Crystal & Symmetry & Case & Method & Remark & Result & experiment \\
\hline
GaAu₂Zr(110) surface & Fm3̄m, cubic & 7.0 Å film & r2SCAN+rVV10+SOC & doubtful: it includes the strain energy of another functional's geometry & surface energy γ 1.50 J/m² & - \\
SnAgPd₂ & P4/mmm, tetragonal & Zn on the Pd site (Zn_Pd), 1 in 16 & SCAN+rVV10 & - & density of states N(E) averaged over approximately EF ± 0.4 eV 0.437 states/eV per atom & - \\
pentaniobium trisilicide & Fmmm, orthorhombic & Y on the Nb site (Y_Nb) (site 3 of 3), 1 in 20 & r2SCAN+SOC & - & density of states N(E) averaged over approximately EF ± 0.4 eV 0.364 states/eV per atom & - \\
W₅Ti₂C₃N₄ & P3m1, trigonal & P on the N site (P_N) (site 2 of 4), 8.33% P & r2SCAN+SOC & - & density of states N(E) averaged over approximately EF ± 0.4 eV 0.354 states/eV per atom & - \\
ScFe8Al3 & P3m1 & - & PBEsol+DMFT & - & long-time d-shell moment in the paramagnet (maximum over sites) 1.219 Bohr magnetons; largest instantaneous d-shell moment m_inst 2.105 Bohr magnetons & - \\
Ca3STe2 & P-3m1 & (11-20) surface, 8.6 Å film & SCAN+rVV10 & doubtful: it includes the strain energy of another functional's geometry & surface energy γ 0.78 J/m² & - \\
In₄ZnCa₅ & P4/mmm, tetragonal & - & DFT-r2SCAN & - & V/N 27.5 Å3/atom & - \\
cesium silver bismuth chloride(100) surface & I4/m, tetragonal & 7.5 Å film & DFT-HSE06 & - & calculated lowest direct bandgap 3.694 eV & - \\
VMo₃S₆Se₂ & Cm, monoclinic & neutral vanadium on the Mo site (next to 6 S), 24-atom cell & PBEsol+DMFT & - & long-time d-shell moment in the paramagnet (maximum over sites) 0.383 Bohr magnetons; largest instantaneous d-shell moment m_inst 1.810 Bohr magnetons & - \\
Mg5In & Amm2 & (100) surface, 9.7 Å film & r2SCAN+SOC & - & work function φ 3.57 eV & - \\
Al₅InSb₆ & Pm, monoclinic & - & N12-SX & - & calculated widest band gap in the vicinity of the Fermi level 1.684 eV; calculated E_gap (HOMO-LUMO) 1.684 eV & - \\
NiAs-type aluminum phosphide & - & - & DFT-r2SCAN & - & unit-cell edge length a 3.589 Å; lattice parameter c 5.711 Å; volumetric mass density 3.021 g/cm^3; mean nearest-neighbor separation 2.516 Å; average distance from Al to its 6 nearest neighbors 2.516 Å & AlP (F-43m): density = 2.42 g/cm³ \\